Computed values

## Cs2PbSnGeTe4 (Cm)
r2SCAN-L results
remark: doubtful: it includes the strain energy of another functional's geometry
ΔE$_{mix}$ vs. C2/m Cs$_{2}$PbSn$_{2}$Te$_{4}$ and C2/m Cs$_{2}$PbGe$_{2}$Te$_{4}$: -3.369 meV per atom